{"compound": "Mn2CoNi", "space_group": "Pmmm", "method": "PW91", "density of states within about 0.4 eV of the Fermi level [states/eV per atom]": 1.492}
{"compound": "In2Al3", "space_group": "P-1", "method": "GGA-PBEsol", "remark": "doubtful", "density of states within about 0.4 eV of the Fermi level [states/eV per atom]": 0.411}
{"compound": "Cr1 V1", "space_group": "Pm-3m, No. 221", "system": "Pt-for-Cr substitution, 1/16 substitution", "method": "GGA-PBEsol", "density of states within about 0.4 eV of the Fermi level [states/eV per atom]": 0.777}
{"compound": "Ag2 Cs1 F6 Rb1", "space_group": "I422, No. 97", "method": "MS2", "density of states within about 0.4 eV of the Fermi level [states/eV per atom]": 0.248}
{"compound": "Ni1 Pd5 Te6", "space_group": "P-3m1, No. 164", "method": "WC", "density of states within about 0.4 eV of the Fermi level [states/eV per atom]": 0.580}
{"compound": "Ge3 Pd3 Pt1 Si1", "space_group": "Pm, No. 6", "system": "neutral native Ge interstitial, 32-atom supercell", "method": "r²SCAN", "density of states within about 0.4 eV of the Fermi level [states/eV per atom]": 0.288}
{"compound": "C1 N1 Ti2", "space_group": "Amm2, No. 38", "system": "neutral N monovacancy (site 3 of 3), 24-atom supercell", "method": "LDA", "density of states within about 0.4 eV of the Fermi level [states/eV per atom]": 0.309}
{"compound": "In2Te3", "space_group": "Immm", "system": "neutral Te vacancy (site 4 of 4), 30-atom cell", "method": "r²SCAN", "density of states within about 0.4 eV of the Fermi level [states/eV per atom]": 0.397}